Ti(CH2)(CH3) adsorbed on Si/Ti-terminated Ti5Si3(0001) by rev-vdW-DF2 (remark: the program warned about an electronic state; some starts fell apart, so it may be short-lived) => longest intra-adsorbate C-H bond length 1.15 angstrom